First-principles data

r2SCAN run on Ta4WC5, (100)-oriented slab, approx. thickness: 14 Å, orientation: {211} (parent cubic basis), substitution: V for outermost Ta (remark: doubtful) finished: E_vac − E_F = 4.52 eV
PBEsol run on Ni4ZnAl3 [P4/mmm], (110) surface, 8.1 Å film finished: E_vac − E_F = 4.86 eV
PBEsol run on NbVMn2, (110) film, about 10 Å thick, with Co for the outermost Mn finished: E_vac − E_F = 4.32 eV
PBEsol run on Ra2LaOsO6 [Fm-3m], (110) surface plane, 9.1-Å-thick slab (remark: not the ground state; doubtful) finished: E_vac − E_F = 3.00 eV
HSE06 run on Sc5Pd4Al [P4/mmm], (110) surface plane, 9.3-Å-thick slab finished: E_vac − E_F = 3.61 eV
r²SCAN+rVV10 run on Sc4AgZn [P4/mmm], (110) surface plane, 4.6-Å-thick slab finished: E_vac − E_F = 3.30 eV
PBEsol run on Zr6C2O [Pnnm], (010) surface plane, 8.5-Å-thick slab finished: E_vac − E_F = 3.06 eV
r²SCAN+D3(BJ) run on HfSnS2Te2 [P2/m], sheet, 1 layer (remark: doubtful) finished: E_vac − E_F = 5.45 eV
HSE06 run on Sr2PdZn [R3m], (11-20) surface plane, 8.8-Å-thick slab finished: E_vac − E_F = 2.82 eV
PBEsol run on IrGe [Pnma], (100) surface plane, 8.3-Å-thick slab finished: E_vac − E_F = 4.88 eV
HSE03 run on ScAu3 [Pmmn], (100) surface plane, 7.2-Å-thick slab finished: E_vac − E_F = 4.40 eV
BEEF-vdW run on Y5Pd4Ga [P4/mmm], (110) surface, 9.8 Å film finished: E_vac − E_F = 3.47 eV